Simulation summary

Zr2CSn MAX phase, (11-20) slab, 6.8 Å thick film by PBE => γ_surf 1.9 J m-2